Simulation summary

[DFT (PBEsol)] Sc₃Cu₃SiGe₂ (space group P6̄2m): bulk modulus = 120 GPa
[r2SCAN+D3(BJ)-ATM+SOC] RhCu₂In (space group P4/mmm), under uniaxial strain of -1.2% in the [001] direction: volume = 14.0 Å³ per atom
[DFT (PBEsol)] CuSn₂GaO₄ (space group C2/m), under uniaxial strain of +2% in the [001] direction: volume = 14.0 Å³ per atom
[PET-OMat-S (machine-learned potential)] GaAlN2 (space group R-3m): mean lattice thermal conductivity at 300 K = 13.69 W/(m K), lattice thermal conductivity across the c axis at 300 K = 14.04 W/(m K), lattice thermal conductivity along the c axis at 300 K = 12.97 W/(m K), mean lattice thermal conductivity at 300 K with a single isotope of each element = 13.75 W/(m K)
[PET-OMat-S (machine-learned potential)] LiSbTe₂ (space group R3̄m) (remark: without LO-TO splitting): highest zone-center phonon = 211 cm⁻¹
[DFT (r2SCAN)] Cu₃Ni (space group I4/mmm): resistivity from phonons at 300 K (in the basal plane) = 2.509 μΩ cm, resistivity from phonons at 300 K (along c) = 2.050 μΩ cm, electron-phonon coupling constant λ = 0.083, electrons' mean free path at 300 K = 36.67 nm; vs measured: Cu0.75Ni0.25 (alloy, Fm-3m): resistivity = 30.6 μΩ cm (polycrystal, 293 K, annealed, nominal composition)
[DFT (r2SCAN)] Rb₃Ag₃Sb₂ (space group R3̄m), lattice fixed to that of Cs₃Ag₃Sb₂: mean distance to the nearest neighbour = 3.193 Å, mean distance from the Rb site to its first shell of neighbours = 4.119 Å
[DFT (PBEsol)] V₄NiZn (space group P4/mmm) (remark: without LO-TO splitting): highest zone-center phonon = 314 cm⁻¹
[DFT (PBEsol)] SiGe2S6 (space group Fdd2): volume = 26.9 Å³ per atom
[SevenNet-0 (machine-learned potential)] Pd₃Cu₅ (space group Cmmm), uniaxial [001] strain of +2.4%, laterally clamped: energy relative to the unstrained cell = 4.350 meV/atom, uniaxial stress, positive in tension = 4.248 GPa
[LAK] YAlO2S (space group P4mm): electron effective mass = 0.53 electron masses
[DFT (PBEsol)] BaCa₂Pb₃S₆ (space group C2/m): lowest optical phonon at the zone centre (negative if imaginary) = 46.51 cm⁻¹, mean electronic relative permittivity = 7.754, long-wavelength refractive index (mean over directions) = 2.785